Computed values

When a C dangling bond (backed by three Si, a C adatom over a second-layer C) near the interface of SiO2 on the polar faces of 4H-SiC (0.5 Å into the amorphous SiO2 from interface 1, the Si face, (0001), of 4H-SiC against SiO2, total charge 0, reaction: among the atoms of C• + H2O, a step that breaks Si-C and O-H and forms C-H) is calculated with HSE (remark: one path at one site in one model; not checked against measurements), the EFS relative to neutral DB + H2O(g) is -3.06 eV.
We ran TASK on r2SCAN+rVV10 geometries on a shorted capacitor of polar (Pca21) Hf0.5Zr0.5O2 (001) on Ti-ended TiN(111) and under Au(111) (8 cation planes thick, ordered alloy, rock-salt TiN and fcc Au strained to fit the film, abrupt single-domain model, polarization counted from cubic fluorite, polarized toward the top interface) (remark: not checked against measurements; an electrode reconstructed) and found that its normal component of the electric field within the film (negative if directed against the polarisation) is 13.8 MV/cm.
When HCO on CH2CHCH2-precovered Ir(211) (1.8 CH2CHCH2/nm²) (simulation cell of 1.09 nm² in the surface plane) is calculated with RPBE//rev-vdW-DF2 (remark: the same calculation in rev-vdW-DF2 missed its lab check on clean surfaces), the formation energy E_f with respect to gaseous CH4, H2O and H2 is 1.34 eV and the E_ads − E_ads(clean surface), positive if weaker is 0.16 eV.
We ran r²SCAN on an O atom (bonded to 3 In and 1 Zn; 3.31 Å from the defect) at an O vacancy holding one H (charge -1; as H on metal; the missing O was bonded to 2 In and 1 Ga; nearest metals In at 1.9 Å, Ga at 1.9 Å, In at 2.4 Å, Zn at 2.6 Å and Zn at 3.3 Å) in a-InGaZnO (In:Ga:Zn = 2:1:3) (remark: not checked against measurements; a learned potential made the glass; it may ionize in a larger cell; metals trap two of the electrons, and in HSE06 such forms are almost never as stable as charge +1; without the cell's charged background, about 0.2 eV higher per unit of positive charge; with the core hole its sign may differ) and found that its O 1s binding energy shift without final-state effects, relative to the O average in the defect-free film is -0.43 eV and its O 1s binding energy shift in the initial-state approximation, relative to the same atom without the defect is -0.12 eV.
When a pair made of a magnesium dopant on a copper site and a magnesium dopant on a copper site in cuprite red copper oxide (charge +2, atom: Cu with 2 O at 2.05 to 2.08 Å and 4 Cu at 2.31 to 2.55 Å, part of the defect) is calculated with r2SCAN ΔSCF (remark: such values missed their lab check, which had only other elements), the ΔEB(Cu 2p) relative to the perfect crystal is 0.92 eV, the Cu 2p initial-state CLS vs. defect-free bulk is 0.37 eV and the final-state term of the Cu 2p CLS (referenced to the defect-free bulk) is 0.55 eV.
We ran optB86b-vdW on a parallel-oriented MoS2 bilayer during a lateral shift of its top layer from AbA BcB to AbA CaC stacking (anion sites in capitals, lowest plane first, at a biaxial strain of -1%) (remark: not checked against measurements) and found that its maximum interlayer shear stress is 489 MPa.
When a bilayer of PtSSe (Se-Pt-S from the bottom) on PtSSe (S-Pt-Se from the bottom) in AbC AcB stacking (site order: bottom to top, uppercase = anion) is calculated with LDA (remark: not checked against measurements), the distance from the top atomic plane of the lower layer to the bottom atomic plane of the upper layer is 2.772 Å, the Δφ (electrostatic potential in vacuum, above minus below) is 111.1 mV, the ω_shear (rigid layers) is 20.8 cm^-1, the rigid-layer breathing mode frequency is 30.0 cm^-1 and the ΔV (electrostatic potential averaged over atomic sites, top layer − bottom layer) is 99.3 mV.
When Ru on Al's site in alpha-Al2O3 [R-3c] (charge +1, spin 1, about C1 symmetry, nucleus: Al with 6 O at 1.83 to 2.00 Å, 2.85 Å from the atom with the most spin) is calculated with r2SCAN on HSE06 geometries (remark: the isotropic part lacks core polarization), the isotropic hyperfine parameter a for ²⁷Al is 4.95 MHz and the ²⁷Al anisotropic hyperfine constant b (A∥ = a + 2b) is 0.92 MHz.